Calculated properties

1. ZrFe4Au in F-43m, Al substituting for Fe, 1 in 16: HSE06 energy of substitution -0.7 eV